wurtzite InN (space group P6_3mc), point defect Sb_{In}, defect charge +2, conc. 1E20 cm-3, w/o free-carrier scattering, directional avg.; r2SCAN + T-matrix and Boltzmann transport (remark: this method missed its lab check on dopants that give free carriers; the defect's scattering is probably a little low); lattice thermal conductivity at 200 K: 120 W/(m K); lattice thermal conductivity at 400 K: 59.3 W/(m K); lattice thermal conductivity at 600 K: 39.1 W/(m K)
4H-SiC, 4H crystal, direction-averaged value; PBEsol (partly with r2SCAN force constants) + Boltzmann transport (3- and 4-phonon and isotope scattering) (remark: not checked against measurements); lattice thermal conductivity at 200 K: 913 W/(m K); lattice thermal conductivity at 300 K: 425 W/(m K); lattice thermal conductivity at 400 K: 269 W/(m K); lattice thermal conductivity at 600 K: 155 W/(m K); vs experiment: thermal conductivity 4.9 W/(cm K) (4H, 300 K)
diamond cubic Si (space group Fd-3m), point defect B_{i}, +1 charge state, 1 × 10²⁰ defects per cm³, excluding phonon scattering by free carriers; HSE06 (partly with r2SCAN force constants) + T-matrix and Boltzmann transport (remark: the same calculation in r2SCAN missed its lab check on dopants that give free carriers; from a small supercell, whose images affect the defect strongly); lattice thermal conductivity at 200 K: 202 W/(m K); lattice thermal conductivity at 400 K: 87.9 W/(m K); lattice thermal conductivity at 600 K: 57.8 W/(m K)
alpha-Al2O3 (space group R-3c), point defect C_{i}, defect charge +4, conc. 1E20 cm-3, w/o free-carrier scattering, directional avg.; r2SCAN + T-matrix and Boltzmann transport (remark: this method missed its lab check on dopants that give free carriers; the defect's scattering is probably a little low); lattice thermal conductivity at 200 K: 49.4 W/(m K); lattice thermal conductivity at 400 K: 21.5 W/(m K); lattice thermal conductivity at 600 K: 14.7 W/(m K)
wurtzite AlN (space group P63mc), interstitial Fe, charge +1, 3 unpaired electrons, no free-carrier scattering, 1e20 defects/cm³, averaged over directions; PBEsol (partly with r2SCAN force constants) + T-matrix and Boltzmann transport (remark: the same calculation in r2SCAN missed its lab check on dopants that give free carriers; the defect's scattering is probably a little low; leaves out scattering by the defect's spin or reorientation); lattice thermal conductivity at 200 K: 186 W/(m K); lattice thermal conductivity at 400 K: 103 W/(m K); lattice thermal conductivity at 600 K: 73.8 W/(m K)
zinc-blende GaP (space group F-43m), interstitial H, charge +1, no free-carrier scattering, 1e20 defects/cm³; HSE06 (partly with r2SCAN force constants) + T-matrix and Boltzmann transport (remark: the same calculation in r2SCAN missed its lab check on dopants that give free carriers; the defect's scattering is probably a little low; rough, as an atom is too loosely held to be harmonic); lattice thermal conductivity at 200 K: 50.0 W/(m K); lattice thermal conductivity at 400 K: 28.8 W/(m K); lattice thermal conductivity at 600 K: 20.9 W/(m K)
monoclinic Ga2O3, point defect Sb_{Ga}, octahedral Ga site, neutral charge state, defect concentration 1 × 10²⁰ cm⁻³, directionally averaged; r2SCAN + T-matrix and Boltzmann transport (remark: this method missed its lab check); lattice thermal conductivity at 200 K: 19.6 W/(m K); lattice thermal conductivity at 400 K: 10.4 W/(m K); lattice thermal conductivity at 600 K: 7.25 W/(m K)
cubic diamond (C), point defect Co_{i}, -1 charge state, 1 × 10²⁰ defects per cm³, excluding phonon scattering by free carriers; r2SCAN + T-matrix and Boltzmann transport (remark: this method missed its lab check on dopants that give free carriers); lattice thermal conductivity at 200 K: 639 W/(m K); lattice thermal conductivity at 400 K: 344 W/(m K); lattice thermal conductivity at 600 K: 312 W/(m K)
ZnInGaO4 (space group R3m), gallium vacancies, ordered structure, charge state -3, phonon-carrier scattering neglected, defect concentration 1×10²⁰ cm⁻³, directionally averaged; HSE06 (partly with r2SCAN force constants) + T-matrix and Boltzmann transport (remark: the same calculation in r2SCAN missed its lab check on dopants that give free carriers; the defect's scattering is probably a little low; the real, disordered material conducts heat much less well; a lower structure may have been missed; this charge state may not be the stable one); lattice thermal conductivity at 200 K: 27.0 W/(m K); lattice thermal conductivity at 400 K: 13.5 W/(m K); lattice thermal conductivity at 600 K: 9.19 W/(m K)
zinc-blende BP (space group F-43m), point defect Sn_{P}, -1 charge state, 1 × 10²⁰ defects per cm³, excluding phonon scattering by free carriers; HSE06 (partly with r2SCAN force constants) + T-matrix and Boltzmann transport (remark: the same calculation in r2SCAN missed its lab check on dopants that give free carriers); lattice thermal conductivity at 200 K: 239 W/(m K); lattice thermal conductivity at 400 K: 127 W/(m K); lattice thermal conductivity at 600 K: 91.9 W/(m K)
MgO (space group Fm-3m), point defect Au_{Mg}, -1 charge state, 1 × 10²⁰ defects per cm³, excluding phonon scattering by free carriers; r2SCAN + T-matrix and Boltzmann transport (remark: this method missed its lab check on dopants that give free carriers; the defect's scattering is probably a little low; may not be converged in the phonon mesh); lattice thermal conductivity at 200 K: 48.6 W/(m K); lattice thermal conductivity at 400 K: 28.7 W/(m K); lattice thermal conductivity at 600 K: 19.6 W/(m K)
tetragonal rutile SnO2, point defect C_{O}, q = +4, C relaxed into a vacancy–C_i-like complex, phonon–electron scattering omitted, n_def = 1 × 10^20 cm^-3, directional avg.; r2SCAN + T-matrix and Boltzmann transport (remark: this method missed its lab check on dopants that give free carriers; the defect's scattering is probably a little low); lattice thermal conductivity at 200 K: 23.7 W/(m K); lattice thermal conductivity at 400 K: 15.5 W/(m K); lattice thermal conductivity at 600 K: 11.8 W/(m K)
baddeleyite (ZrO2), point defect F_{O}, threefold-coordinated O site, +1 charge state, free-carrier scattering neglected, defect concentration 1×10²⁰ cm⁻³, directionally averaged; PBEsol (partly with r2SCAN force constants) + T-matrix and Boltzmann transport (remark: the same calculation in r2SCAN missed its lab check on dopants that give free carriers; the defect's scattering is probably a little low; the host's anharmonic force constants fit less well than usual); lattice thermal conductivity at 200 K: 16.7 W/(m K); lattice thermal conductivity at 400 K: 7.72 W/(m K); lattice thermal conductivity at 600 K: 5.30 W/(m K)
wurtzite ZnO (space group P6_3mc), point defect Zr_{Zn}, defect charge +2, conc. 1E20 cm-3, w/o free-carrier scattering, directional avg.; PBEsol (partly with r2SCAN force constants) + T-matrix and Boltzmann transport (remark: the same calculation in r2SCAN missed its lab check on dopants that give free carriers; the defect's scattering is probably a little low; the change in the bonds probably reaches beyond the atoms calculated); lattice thermal conductivity at 200 K: 42.7 W/(m K); lattice thermal conductivity at 400 K: 22.3 W/(m K); lattice thermal conductivity at 600 K: 14.6 W/(m K)
BN (space group F-43m), point defect Co_{B}, charge state -1, 3 unpaired electrons, free-carrier scattering neglected, defect concentration 1 × 10²⁰ cm⁻³; r2SCAN + T-matrix and Boltzmann transport (remark: this method missed its lab check on dopants that give free carriers; the defect's scattering is probably a little low; leaves out scattering by the defect's spin or reorientation); lattice thermal conductivity at 200 K: 538 W/(m K); lattice thermal conductivity at 400 K: 302 W/(m K); lattice thermal conductivity at 600 K: 254 W/(m K)
wurtzite GaN (space group P6_3mc), point defect Hg_{Ga}, defect charge -1, conc. 1E20 cm-3, w/o free-carrier scattering, directional avg.; r2SCAN + T-matrix and Boltzmann transport (remark: this method missed its lab check on dopants that give free carriers; the defect's scattering is probably a little low); lattice thermal conductivity at 200 K: 121 W/(m K); lattice thermal conductivity at 400 K: 76.0 W/(m K); lattice thermal conductivity at 600 K: 57.2 W/(m K)
zinc-blende Ge0.5Si0.5 (space group F-43m), point defect In_{Ge}, ordered host, 1×10²⁰ defects per cm³ in charge state -1, excluding free-carrier scattering; HSE06 (partly with r2SCAN force constants) + T-matrix and Boltzmann transport (remark: the same calculation in r2SCAN missed its lab check on dopants that give free carriers; the real, disordered material conducts heat much less well); lattice thermal conductivity at 200 K: 91.9 W/(m K); lattice thermal conductivity at 400 K: 50.6 W/(m K); lattice thermal conductivity at 600 K: 37.0 W/(m K)
zinc-blende GaAs, point defect P_{i}, +1 charge state, 1 × 10²⁰ defects per cm³, excluding phonon scattering by free carriers; HSE06 (partly with r2SCAN force constants) + T-matrix and Boltzmann transport (remark: the same calculation in r2SCAN missed its lab check on dopants that give free carriers; the defect's scattering is probably a little low; from a small supercell, whose images affect the defect strongly); lattice thermal conductivity at 200 K: 23.5 W/(m K); lattice thermal conductivity at 400 K: 14.9 W/(m K); lattice thermal conductivity at 600 K: 11.1 W/(m K)
monoclinic HfO2 (space group P2_1/c), hafnium vacancies, defect charge -4, conc. 1E20 cm-3, w/o free-carrier scattering, directional avg.; PBEsol (partly with r2SCAN force constants) + T-matrix and Boltzmann transport (remark: the same calculation in r2SCAN missed its lab check on dopants that give free carriers; the defect's scattering is probably a little low; the change in the bonds probably reaches beyond the atoms calculated; the host's anharmonic force constants fit less well than usual; a lower structure may have been missed; this charge state may not be the stable one); lattice thermal conductivity at 200 K: 10.9 W/(m K); lattice thermal conductivity at 400 K: 6.66 W/(m K); lattice thermal conductivity at 600 K: 4.98 W/(m K)
tetragonal GeO2, point defect F_{O}, defect charge +1, conc. 1E20 cm-3, w/o free-carrier scattering, directional avg.; HSE06 (partly with r2SCAN force constants) + T-matrix and Boltzmann transport (remark: the same calculation in r2SCAN missed its lab check on dopants that give free carriers; the defect's scattering is probably a little low); lattice thermal conductivity at 200 K: 80.8 W/(m K); lattice thermal conductivity at 400 K: 34.1 W/(m K); lattice thermal conductivity at 600 K: 21.8 W/(m K)
zinc-blende AlP (space group F-43m), H on P's site, charge +2, H relaxed off the site, no free-carrier scattering, 1e20 defects/cm³; HSE06 (partly with r2SCAN force constants) + T-matrix and Boltzmann transport (remark: the same calculation in r2SCAN missed its lab check on dopants that give free carriers; the defect's scattering is probably a little low); lattice thermal conductivity at 200 K: 54.2 W/(m K); lattice thermal conductivity at 400 K: 32.4 W/(m K); lattice thermal conductivity at 600 K: 24.1 W/(m K)
bixbyite In2O3, point defect Ga_{In}, S6 site of the In sublattice, net charge +2, 1x10^20 defects per cm^3, ignoring scattering by free electrons and holes; r2SCAN + T-matrix and Boltzmann transport (remark: this method missed its lab check on dopants that give free carriers; the defect's scattering is probably a little low; rough, as an atom is too loosely held to be harmonic); lattice thermal conductivity at 200 K: 13.2 W/(m K); lattice thermal conductivity at 400 K: 7.23 W/(m K); lattice thermal conductivity at 600 K: 5.23 W/(m K)
zinc-blende GaSb (space group F-43m), Te on Sb's site, charge +1, no free-carrier scattering, 1e20 defects/cm³; PBEsol (partly with r2SCAN force constants) + T-matrix and Boltzmann transport (remark: the same calculation in r2SCAN missed its lab check on dopants that give free carriers; the defect's scattering is probably a little low; the host's gap nearly or wholly closes in this functional); lattice thermal conductivity at 200 K: 41.5 W/(m K); lattice thermal conductivity at 400 K: 18.9 W/(m K); lattice thermal conductivity at 600 K: 11.3 W/(m K)
cubic BAs (space group F-43m), Co on B's site, charge -1, 3 unpaired electrons, no free-carrier scattering, 1e20 defects/cm³; PBEsol (partly with r2SCAN force constants) + T-matrix and Boltzmann transport (remark: the same calculation in r2SCAN missed its lab check on dopants that give free carriers; leaves out scattering by the defect's spin or reorientation; from a small supercell, whose images affect the defect strongly); lattice thermal conductivity at 200 K: 217 W/(m K); lattice thermal conductivity at 400 K: 135 W/(m K); lattice thermal conductivity at 600 K: 104 W/(m K)